Sc at the Σ11 (113)[1-10] symmetric tilt grain boundary in fcc Cu, dopant on Cu site, 1.18 dopant atoms/nm² | r²SCAN | minimum Sc-Cu distance: 2.61 Å | QTAIM (Bader) atomic charge of the Sc solute: 1.55 e | dilation normal to the GB plane relative to the clean GB: 0.09 Å